compound	space group	system	theory	remark	result
dicobalt hexacarbonyl tert-butylacetylene adsorbed on hydroxylated anatase TiO2(001), with 4.7 terminal OH per nm²	-	non-dissociative adsorption, θ = 0.78 nm⁻²	HSE06-D3//r2SCAN+rVV10	not checked against measurements; the real surface's reconstruction is left out	adsorption energy E_ads (negative = exothermic) -1.29 eV
bare Cu(111)	-	pentanenitrile adsorbed, 0.88 nm² cell	transition-state theory on r2SCAN+rVV10	-	Arrhenius activation energy of molecular desorption at 250 °C 0.85 eV; log10(ν_des / s⁻¹) for desorption of the intact molecule at 250 °C 17.1; lg(k_des/s⁻¹), molecular desorption, T = 150 °C 6.9; lg(k_des/s⁻¹), molecular desorption, T = 250 °C 8.9; lg(k_des/s⁻¹), molecular desorption, T = 350 °C 10.2; lg(k_des/s⁻¹), molecular desorption, T = 450 °C 11.1
Al₇InN₈	Cm	substitutional Sb on the Al site, alloy with ordered site occupancy, 2a crystallographic site with 4 adjacent nitrogen atoms, 1.91 Å away on average	HSE	a charge may not be stable	PL band width W(300 K) for hole capture by the +1 state 0.70 eV
amorphous InGaZnO_x (In/Ga/Zn molar ratio 4/1/1)	-	Ga atom (bonded to 5 O; 3.75 Å from the defect) at an O vacancy (charge +2; the missing O was bonded to 3 In and 1 Ga; nearest metals Ga at 2.1 Å, In at 2.5 Å, In at 2.5 Å, In at 2.6 Å and Zn at 2.8 Å)	r²SCAN	not checked against measurements; a learned potential made the glass; without the cell's charged background, about 0.2 eV higher per unit of positive charge; with the core hole its sign may differ	initial-state Ga 1s core-level shift (CLS) from the mean Ga binding energy in the defect-free film 0.36 eV; initial-state Ga 1s core-level binding energy shift relative to the same atom in the defect-free structure 0.11 eV
outward diffusion of N at the Al/Ir-terminated IrAl(110) surface	-	2.0 N atoms/nm², from its most stable site 2.15 to 4.3 Å deep to that up to 2.15 Å deep	r2SCAN+rVV10 + harmonic transition-state theory on rescaled rev-vdW-DF2 geometries and vibrations	not checked against measurements; a whole plane shifted sideways, so it may depend on the slab's size	log₁₀[k(200 °C)/s⁻¹] 10.0; log₁₀[k(300 °C)/s⁻¹] 10.5; log₁₀[k(400 °C)/s⁻¹] 10.9
Si-site-doped SiGe (F-43m) with 2.2×10²⁰ Ga atoms per cm³ (0.926% of that sublattice)	-	ordered alloy phase, periodic dopants in the neutral charge state, undoped r2SCAN lattice vectors, spin-orbit effects omitted	LAK on r2SCAN geometries	not checked against measurements	depth of EF below the valence-band edge for rigid undoped-host bands with the same hole count 0.134 eV; rigid-band DOS at EF of the host at the same p-type carrier concentration 2.5e+21 per eV per cm³
aqueous-phase germanium–oxygen bond cleavage by H₃PO₄ in germanium modeled as the Ge(GeH₃)₃–OH cluster	-	explicit solvation by 3 further H2O, 1 mol dm⁻³ etchant, direct mechanism involving no adduct, as an alternative to the lowest route found	PBE0-D3(BJ)/SMD//B3LYP-D4	this method missed its lab check; rough, as a constrained structure stands in for a saddle	Gibbs free energy barrier at 25 °C (largest rise from the reactants or any preceding minimum) 61.8 kJ/mol
gas-phase dissociative electron attachment e⁻ + GeHEt → GeH⁻ + C2H5	-	-	r2SCAN-D4//ωB97X-D3(BJ)	not checked against measurements	Eth (thermochemical, 0 K) 0.98 eV
an isolated pair of neutral C and Y atoms	-	lowest electronic state found, spin-unrestricted	scalar-relativistic r2SCAN	-	spin-squared expectation value ⟨S²⟩ at 0.125 Å 3.75; spin-squared expectation value ⟨S²⟩ at 0.15 Å 3.75; spin-squared expectation value ⟨S²⟩ at 0.2 Å 3.75; spin-squared expectation value ⟨S²⟩ at 0.25 Å 3.75; spin-squared expectation value ⟨S²⟩ at 0.3 Å 3.75; spin-squared expectation value ⟨S²⟩ at 0.35 Å 3.75
am-InGaZnO₄	-	Ga atom (neighbours O at 1.85, 1.87 and 1.92 Å; nearest metal Zn at 3.12 Å; 1.91 Å from the defect) with the most spin in its sphere at an O vacancy holding one H (charge 0; as H on metal; the missing O was bonded to 2 Ga and 1 Zn; nearest metals Zn at 1.8 Å, Ga at 1.9 Å, Ga at 1.9 Å, Zn at 3.2 Å and In at 3.3 Å)	HSE06 on r2SCAN geometries	a learned potential made the glass; it may ionize in a larger cell; this form is never the stable one in HSE06	integrated s spin density within the atom's PAW sphere 0.169 electrons; p-orbital spin population in the atom's PAW sphere 0.125 electrons; d-projected spin population within the atomic PAW sphere 0.004 electrons
CH₃C(C)C(CH)CH₂_ads on ruthenium (101̄5)	-	-	optB88-vdW//rev-vdW-DF2	the same calculation in rev-vdW-DF2 missed its lab check	ΔEf [CH₄(g)/H₂(g) reference] 4.71 eV
isolated neutral Os–Au atom pair	-	for the lowest-energy unrestricted determinant found	scalar-relativistic r2SCAN	-	spin-squared expectation value ⟨S²⟩ at 0.45 Å 0.76; spin-squared expectation value ⟨S²⟩ at 0.5 Å 0.75; spin-squared expectation value ⟨S²⟩ at 0.6 Å 0.75; spin-squared expectation value ⟨S²⟩ at 0.7 Å 3.76; spin-squared expectation value ⟨S²⟩ at 0.8 Å 3.76; spin-squared expectation value ⟨S²⟩ at 0.9 Å 3.76
amorphous HfO2 with 6.7 OH per nm²	-	reaction O-H* + SiMe3Cl → O-SiMe3* + HCl (SiMe3Cl = chlorotrimethylsilane), 1.19 nm² cell, gas at 10 Pa	transition-state theory on HSE06-D3(BJ)//r2SCAN+rVV10	r2SCAN+rVV10 missed its lab check on sticking probabilities; a lower path may exist; one patch of a glass that a learned potential made; the adsorbed product is no minimum	common logarithm of the net per-site reaction rate in s⁻¹ at 150 °C, competition from other reactions ignored -0.6; common logarithm of the net per-site reaction rate in s⁻¹ at 250 °C, competition from other reactions ignored -0.5; common logarithm of the net per-site reaction rate in s⁻¹ at 350 °C, competition from other reactions ignored -0.4; common logarithm of the net per-site reaction rate in s⁻¹ at 450 °C, competition from other reactions ignored -0.3
amorphous InGaZnO_x (In/Ga/Zn molar ratio 1/1/4)	-	O atom (bonded to 1 In, 1 Ga and 2 Zn; to 1 Ga and 3 Zn without the defect; 2.83 Å from the defect) at an O vacancy (charge 0; the missing O was bonded to 2 Ga and 1 Zn; nearest metals Ga at 1.4 Å, Ga at 1.6 Å, Zn at 1.7 Å, Ga at 3.1 Å and Ga at 3.5 Å)	r²SCAN	such values missed their lab check; a learned potential made the glass	¹⁷O C_Q 3.25 MHz; asymmetry parameter of the nuclear quadrupole interaction 0.36
antipolar orthorhombic (Pbca) Hf0.5Zr0.5O2 with Ti on 37.5% of the cation sites	-	stress-free, one quasi-random Ti12Hf10Zr10O64 cell	GGA-PBEsol	not checked against measurements	short lattice constant of the pseudocubic cell 4.881 angstrom; intermediate pseudocubic lattice constant 4.961 angstrom; maximum pseudocubic lattice parameter 5.131 angstrom
bare Pt(111)	-	reaction Hf(NMe2)4 → Hf(NMe2)3* + NMe2* (Hf(NMe2)4 = tetrakis(dimethylamido)hafnium) at a full inhibitor layer of 3-hexyne (bound by hexyne → C6H9* + ½ H2; 3.0 per nm²), 1.67 nm² cell, gas at 10 Pa	transition-state theory on optB88-vdW//r2SCAN+rVV10	not checked against measurements; from a constrained structure, not a true saddle; with estimated vibrations	log10 of the surface reaction rate constant relative to the adsorbed state, k in s⁻¹, T = 250 °C -34.5